1. Sr2AgAuAsPO8 (space group Amm2): MACE-MPA-0 (machine-learned potential) shear modulus (Hill average) 28.44 GPa, Young's modulus (Hill average) 76.42 GPa, highest zone-centre vibration of the computed cell 907.9 cm⁻¹, energy of mixing from Sr2Ag2AsPO8 and Sr2Au2AsPO8 in the Amm2 structure 5.5 meV/atom, Poisson's ratio (Hill average) 0.344, longitudinal speed of sound in a polycrystal 4.644 km/s
2. Na3TaSe2S2 (space group Fmm2): PBEsol shear modulus (Hill average) 4.67 GPa, Young's modulus (Hill average) 13.07 GPa, highest zone-centre vibration of the computed cell 415.8 cm⁻¹, energy of mixing from Na3TaS4 and Na3TaSe4 in the I-42m structure 0.431 meV/atom, Poisson's ratio (Hill average) 0.399, longitudinal speed of sound in a polycrystal 2.900 km/s
3. RbAuTeSe2 (space group C2/c): PET-OMat-S (machine-learned potential) shear modulus (Hill average) 6.31 GPa, Young's modulus (Hill average) 16.00 GPa, highest zone-centre vibration of the computed cell 219.5 cm⁻¹, Poisson's ratio (Hill average) 0.269, longitudinal speed of sound in a polycrystal 1.889 km/s, transverse speed of sound in a polycrystal 1.063 km/s
4. chalcopyrite copper indium sulfide: r2SCAN shear modulus (Hill average) 27.23 GPa, Young's modulus (Hill average) 72.64 GPa, elastic constant C11 93.36 GPa, elastic constant C12 61.65 GPa, elastic constant C13 62.51 GPa, elastic constant C33 95.12 GPa
5. SrMn2NAs (space group Cmcm): SevenNet-l3i5 (machine-learned potential) shear modulus (Hill average) 34.35 GPa, Young's modulus (Hill average) 86.61 GPa, Poisson's ratio (Hill average) 0.261, longitudinal speed of sound in a polycrystal 4.275 km/s, transverse speed of sound in a polycrystal 2.432 km/s, elastic Debye temperature 316.9 K
6. CoNi2Ag (space group R-3m): EAM (force field) shear modulus (Hill average) 40.91 GPa, Young's modulus (Hill average) 110.9 GPa, elastic constant C11 195.9 GPa, elastic constant C12 98.83 GPa, elastic constant C13 82.84 GPa, elastic constant C33 234.1 GPa
7. SrCaNI (space group P-3m1): PBEsol shear modulus (Hill average) 31.13 GPa, Young's modulus (Hill average) 77.61 GPa, elastic constant C11 100.0 GPa, elastic constant C12 34.48 GPa, elastic constant C13 24.82 GPa
8. Mn3Si (space group Pm-3n): HSE06 (remark: doubtful) shear modulus (Hill average) 62.92 GPa, Young's modulus (Hill average) 143.3 GPa, elastic constant C11 189.4 GPa, elastic constant C12 4.38 GPa, elastic constant C44 48.39 GPa, Poisson's ratio (Hill average) 0.139
9. TaTi5C3N3 (space group P4mm): PET-MAD-S 1.6 (machine-learned potential) shear modulus (Hill average) 173.9 GPa, Young's modulus (Hill average) 426.6 GPa, elastic constant C11 474.7 GPa, elastic constant C12 193.0 GPa, elastic constant C13 110.7 GPa, elastic constant C33 557.9 GPa
10. BaSrSe2O6 (space group R-3): MACE-MPA-0+D3(BJ) (machine-learned potential) shear modulus (Hill average) 19.68 GPa, Young's modulus (Hill average) 52.16 GPa, elastic constant C11 91.43 GPa, elastic constant C12 43.98 GPa, elastic constant C13 38.04 GPa, elastic constant C33 50.76 GPa
11. RbLiHgTe2 (space group I-4m2): PET-OMAD-S (machine-learned potential) shear modulus (Hill average) 9.22 GPa, Young's modulus (Hill average) 23.97 GPa, elastic constant C11 43.01 GPa, elastic constant C12 7.95 GPa, elastic constant C13 12.39 GPa, elastic constant C33 29.65 GPa
12. antifluorite sodium selenide: PBEsol shear modulus (Hill average) 15.15 GPa, Young's modulus (Hill average) 37.83 GPa, elastic constant C11 45.58 GPa, elastic constant C12 14.81 GPa, elastic constant C44 15.00 GPa, highest zone-centre vibration of the computed cell 224.6 cm⁻¹
13. In3GaP2Sb2 (space group Cm): MACE-MPA-0 (machine-learned potential) shear modulus (Hill average) 22.10 GPa, Young's modulus (Hill average) 57.80 GPa, Poisson's ratio (Hill average) 0.307, Vickers hardness (empirical estimate) 3.337 GPa, longitudinal speed of sound in a polycrystal 3.958 km/s, transverse speed of sound in a polycrystal 2.087 km/s
14. Sr2PtPd (space group Fm-3m): PET-OMAD-S (machine-learned potential) shear modulus (Hill average) 22.17 GPa, Young's modulus (Hill average) 58.53 GPa, elastic constant C11 77.17 GPa, elastic constant C12 42.84 GPa, elastic constant C44 26.31 GPa, Poisson's ratio (Hill average) 0.320
15. HfSn2Se6 (space group C2/m): rVV10 shear modulus (Hill average) 16.16 GPa, Young's modulus (Hill average) 41.89 GPa, Poisson's ratio (Hill average) 0.296
16. Zn3IrSn8 (space group Pm-3m): MACE-MPA-0 (machine-learned potential) shear modulus (Hill average) 10.88 GPa, Young's modulus (Hill average) 30.59 GPa, elastic constant C11 76.70 GPa, elastic constant C12 42.39 GPa, elastic constant C44 7.96 GPa, Poisson's ratio (Hill average) 0.405
17. Sc2SbAs (space group P4/mmm): PET-OMAD-S (machine-learned potential) shear modulus (Hill average) 42.26 GPa, Young's modulus (Hill average) 106.9 GPa, highest zone-centre vibration of the computed cell 268.1 cm⁻¹, energy of mixing from ScSb and ScAs in the Fm-3m structure 61.38 meV/atom, Poisson's ratio (Hill average) 0.265, longitudinal speed of sound in a polycrystal 4.965 km/s
18. Hg3Se2Te (space group P3m1): PBEsol shear modulus (Hill average) 13.87 GPa, Young's modulus (Hill average) 37.91 GPa, elastic constant C11 70.89 GPa, elastic constant C12 37.81 GPa, elastic constant C13 33.39 GPa, elastic constant C33 76.23 GPa
19. ZnSc2GeN4 (space group Pm): PET-MAD-S 1.6 (machine-learned potential) shear modulus (Hill average) 53.84 GPa, Young's modulus (Hill average) 143.0 GPa, Poisson's ratio (Hill average) 0.328, longitudinal speed of sound in a polycrystal 6.794 km/s, transverse speed of sound in a polycrystal 3.438 km/s, elastic Debye temperature 488.8 K
20. KNaMg2Ge4O10F2 (space group C2/m): PBEsol shear modulus (Hill average) 24.36 GPa, Young's modulus (Hill average) 62.17 GPa, Poisson's ratio (Hill average) 0.276, longitudinal speed of sound in a polycrystal 4.630 km/s, transverse speed of sound in a polycrystal 2.576 km/s
21. ScAlIr2 (space group P4/mmm): PET-OMAD-S (machine-learned potential) shear modulus (Hill average) 101.6 GPa, Young's modulus (Hill average) 260.7 GPa, highest zone-centre vibration of the computed cell 333.3 cm⁻¹, Poisson's ratio (Hill average) 0.283, longitudinal speed of sound in a polycrystal 5.104 km/s, transverse speed of sound in a polycrystal 2.809 km/s
22. Ti4RhAu7 (space group C2/m): PET-OMat-S (machine-learned potential) shear modulus (Hill average) 36.27 GPa, Young's modulus (Hill average) 100.5 GPa, highest zone-centre vibration of the computed cell 232.6 cm⁻¹, energy of mixing from TiRh2 and TiAu2 in the Cmmm structure 16.77 meV/atom, Poisson's ratio (Hill average) 0.385, longitudinal speed of sound in a polycrystal 3.771 km/s
23. ScIrPtSn (space group I-4m2): PET-MAD-S 1.6 (machine-learned potential) shear modulus (Hill average) 64.61 GPa, Young's modulus (Hill average) 171.5 GPa, elastic constant C11 231.0 GPa, elastic constant C12 124.9 GPa, elastic constant C13 135.0 GPa, elastic constant C33 235.0 GPa
24. ZrNi2P2 (space group P-3m1): PET-OMat-S (machine-learned potential) shear modulus (Hill average) 58.11 GPa, Young's modulus (Hill average) 154.9 GPa, elastic constant C11 241.5 GPa, elastic constant C12 111.5 GPa, elastic constant C13 108.0 GPa, elastic constant C33 253.0 GPa